| Formula | System | Theory | Remark | Outward E$_{kin}$ of Cu after escape (estimate for 5.706 eV recoil) [eV] |
|---|---|---|---|---|
| initially clean Cu(111) with 1.5 F atoms added per nm² | recoil ejection of Cu from the surface, kick along the outward normal to the Cu atom, which has 9 Cu-Cu and 1 Cu-F bonds to the surface and lies 1.40 Å below the highest atom, 0.66 nm² cell at 0 K | r2SCAN molecular dynamics | not checked against measurements; may be off, as the trajectory didn't conserve energy well | 0.02 |